| compound | space group | system | theory | result |
|---|---|---|---|---|
| Pd<sub>8</sub>Au<sub>2</sub>Al | C2/m | - | DFT (r2SCAN) | interband ε2 (3 eV) 11; interband ε2 (5 eV) 5.1 |
| Y<sub>2</sub>Mg<sub>3</sub>In<sub>3</sub> | Pmmm | - | DFT (r2SCAN) | reflectance (450 nm) 59 %; reflectance (550 nm) 62 %; reflectance (633 nm) 60 %; reflectance (650 nm) 60 % |
| Na<sub>2</sub>Rh<sub>2</sub>GeS<sub>6</sub> | C2/m | - | r2SCAN shifted to the HSE06 gap | refractive index at long wavelengths 2.82; electronic permittivity 7.95; refractive index at 589 nm 3.16; birefringence at long wavelengths 0.517; birefringence at 589 nm 0.730; Abbe number 5.5 |
| MoMnCo2 | P4/mmm | - | DFT (r2SCAN) | states at the Fermi level per eV per atom of its element (Mo 4d) 1.24; states at the Fermi level per eV per atom of its element (Mn 3d) 0.42; states at the Fermi level per eV per atom of its element (Co 3d) 0.36 |
| CaMg<sub>5</sub>Pt<sub>2</sub> | Immm | - | DFT (r2SCAN) | shear modulus 24.2 GPa; Young's modulus 63.2 GPa; Poisson ratio 0.31; density 5.30 g/cm³; hydrostatic bulk modulus 54.0 GPa; universal anisotropy index 1.0 |
| Pt<sub>4</sub>GaSb | P4/mmm | 121Sb nuclear gamma resonance (NGR) spectrum | DFT (r2SCAN) | isomer shift against InSb (Sb) 2.31 mm/s; quadrupole coupling (Sb) 2.65 mm/s; field gradient Vzz (Sb) -6.04 ×10²¹ V/m²; field gradient's asymmetry (Sb) 0.00 |
| Ag₂EuSb₂Sr | P3̄m1 | - | r2SCAN+rVV10 | quadrupole coupling size (Sb) 178 MHz; highest NQR line (Sb) 53.3 MHz |
| MgIn<sub>8</sub>Sn<sub>2</sub> | C2/m | - | DFT (r2SCAN) | permittivity at 633 nm (ε1) -27; permittivity at 633 nm (ε2) 27 |